According to HSE, Pb$_{3}$Au$_{6}$Nb$_{2}$Ta (space group #65) has a ΔH$_{f}$ of 0.03 eV/atom.
At the PET-OMat-S (machine-learned potential) level, SnPbBa$_{2}$Se$_{3}$S (space group #6) (uniaxial [001] strain of -1%) shows a frequency of the lowest Γ-point optical mode (negative values denote imaginary frequencies) of 22.28 cm⁻¹.
At the GGA-PBEsol level, B$_{4}$AsBi$_{3}$ (space group #121) shows a Debye characteristic temperature from elastic data of 372.3 K.
According to PBEsol+D3, In$_{2}$AgAsS$_{2}$ (space group #119) (external pressure of 4 GPa) has a frequency of the lowest Γ-point optical mode (negative values denote imaginary frequencies) of 21.47 cm⁻¹.